1. monoclinic AsIn3Te3 (space group No. 8): r²SCAN+rVV10 volume per atom 33.5 A^3/atom
2. Ba1.125Sr1.875GeO (space group No. 62), random substitutional alloy: r²SCAN+rVV10 volume per atom 27.4 A^3/atom
3. monoclinic Ag2MgSSe3Si (space group No. 8): DFT-r2SCAN volume per atom 24.2 A^3/atom
4. monoclinic chromium antimony trisulfide (space group No. 11): r²SCAN+rVV10 volume per atom 21.2 A^3/atom